Computed values

Formula	Case	Functional	Remark	Result
fluorinated monoclinic HfO₂(001) surface with 7.6 bridging F atoms per nm²	S atom (bonded to H and C, and to Hf of the surface; donating an H bond to O) of intact adsorbed EtSH, surface coverage 0.95 nm⁻²	r²SCAN ΔSCF on r²SCAN+rVV10 geometries	not checked against measurements; one of several forms of this termination; the surface is metastable, as it has a lower form	S 2p3/2 core-electron binding energy shift (ΔCEBE) relative to S bonded to H and C in the free ethanethiol molecule -0.03 eV; initial-state part of the S 2p3/2 shift (relative to S bonded to H and C in gaseous EtSH) 1.52 eV; final-state (screening) part of the S 2p3/2 shift (relative to S bonded to H and C in gaseous EtSH) -1.55 eV
adsorbate-free Co(0001)	S atom (bonded to 3 Co of the surface) of reacted COS (split into CO (on Co) and S (on Co)), surface coverage 1.19 nm⁻²	r²SCAN ΔSCF on r²SCAN+rVV10 geometries	not checked against measurements; other products may be lower	S 2p3/2 binding energy shift relative to S bonded to C in gas-phase COS (work function of the adsorbate-free surface added) -4.82 eV; S 2p3/2 BE shift, initial-state part (adsorbate-free surface WF added, reference: S bonded to C in gas-phase COS) -0.39 eV; S 2p3/2 BE shift due to final-state effects, referenced to S bound to C in COS vapor (WF of the adsorbate-free surface added to the BE) -4.43 eV